Simulation summary

According to DFT (r2SCAN), the (100) surface of olivine Mg2GeO4 (terminated by Mg over 2 O, from the bulk band edges) has an ionization potential of 5.95 eV.
According to hybrid DFT (HSE06), As on Si's site in Bi2Si3O9 (P63/m) has a transition level above valence band (+1/-1) of 3.19 eV and a transition level below conduction band (+1/-1) of 1.89 eV.
At the DFT (r2SCAN) level, the (110) surface of CuInSiS4 (I-4, #82) (terminated by S over CuIn, from the bulk band edges) shows an electron affinity of 4.55 eV.
According to r2SCAN with HSE06 band edges, Pr_Zn in defect chalcopyrite ZnGa2Se4 (I-4, #82) (remark: 4f levels left out) has a transition level above valence band (+1/-1) of 2.35 eV and a transition level below conduction band (+1/-1) of 0.16 eV.
According to r2SCAN+rVV10, the (110) surface of HgSnSe (Cmme, #67) (terminated by a half layer of SnSe over Hg) has a work function of 4.24 eV.
At the DFT (r2SCAN) level, the (105) surface of Cu2HgO4 (I41/amd) (ending in Cu (out of 3 Cu) over 2 O (out of HgO3) and Cu, from the bulk band edges) shows an electron affinity of 6.36 eV.
At the PBE0 level, La on Zr's site next to Y on Zr's site in HfZrO4 (Pc) (an ordered alloy) shows a binding energy (positive if they attract) (La_Zr(0) + Y_Zr(0) → La_Zr–Y_Zr(0)) of 0.67 eV and a binding energy (positive if they attract) (La_Zr(-1) + Y_Zr(-1) → La_Zr–Y_Zr(-2)) of -0.15 eV.
According to r2SCAN with HSE06 band edges, Gd_Ca in CaTa2O(P4O13)(P2O7) (C2/m, #12) (remark: further charges may be stable) has a unpaired electrons outside 4f shells (charge +1) of 0.00 and a unpaired electrons outside 4f shells (charge 0) of 1.
At the DFT (r2SCAN) level, brownmillerite-type Sr2In2O5 shows an energy above hull of 46 meV/atom, a cohesive energy of 4.87 eV/atom and a density of 5.73 g/cm³.
At the r2SCAN+rVV10 level, PtAlTe4 (C2/m, #12) shows a formation energy of -0.39 eV per atom.
According to DFT (r2SCAN), a configurationally random alloy of Pt3In0.25Zn0.75 (Pm-3m, #221) has a mixing energy of 7.4 meV/atom, an interaction parameter of 0.158 eV per shared site, a density of 18.18 g/cm³ and a volume above Vegard's law of 0.2 %.
At the hybrid DFT (HSE06) level, Ca vacancy in CaGa2Se4 (I422) shows a transition level above valence band (0/-2) of 0.69 eV and a transition level below conduction band (0/-2) of 1.94 eV.